{"formula": "CuAu-ordered AlGaAs2", "sg": "P-4m2", "xc": "GGA-PBE", "bulk elastic modulus [GPa]": 64}